AlHSe in P21/c, #14 was studied in r²SCAN+rVV10, where its magnetic moment per atom equals 0.00 μB/atom.